trigonal BaMgCdBr$_{6}$ (No. 163) / r2SCAN+rVV10 shifted to the HSE06 gap / refractive index at long wavelengths 1.83 / electronic permittivity 3.35 / refractive index at 589 nm 1.87 / birefringence at long wavelengths 0.011 / birefringence at 589 nm 0.013 / Abbe number 30
monoclinic NaTbSiS$_{4}$ (No. 11) / r2SCAN shifted to the HSE06 gap / refractive index at long wavelengths 2.21 / electronic permittivity 4.86 / refractive index at 589 nm 2.29 / birefringence at long wavelengths 0.072 / birefringence at 589 nm 0.086 / Abbe number 20
C3H4N3ORbS3 (P-1) / r2SCAN+rVV10 shifted to the HSE06 gap / refractive index at long wavelengths 1.97 / electronic permittivity 3.88 / refractive index at 589 nm 2.07 / birefringence at long wavelengths 0.516 / birefringence at 589 nm 0.652 / Abbe number 11
orthorhombic BaH$_{2}$I (No. 69) / r2SCAN+rVV10 shifted to the HSE06 gap / refractive index at long wavelengths 1.92 / electronic permittivity 3.68 / refractive index at 589 nm 1.98 / birefringence at long wavelengths 0.064 / birefringence at 589 nm 0.065 / Abbe number 22